Computed values

- ordered LiCa2Zn0.5Cd0.5 (R-3m), biaxial ε_∥ = -1.5%, (0001) plane: PBEsol lattice constant a 5.251 Å, lattice constant c 26.41 Å, density 2.780 g/cm³, mean distance to the nearest neighbour 3.197 Å, shortest distance from Ca to its first shell of neighbours 3.180 Å, longest distance from Ca to its first shell of neighbours 3.745 Å